r2SCAN run on PtAl2 (platinum dialuminide) (space group No. 225), vacancy-mediated migration of Fe, on the Al sublattice, in a pair with one Al vacancy finished: Bader charge of Fe (in the lowest state) = 0.67 e, magnetic moment of Fe (in the lowest state) = 3.17 μB, relaxation volume (in the lowest state) = -6.5 Å³, shortest Fe-Pt distance (in the lowest state) = 2.53 Å, shortest Fe-Al distance (in the lowest state) = 2.94 Å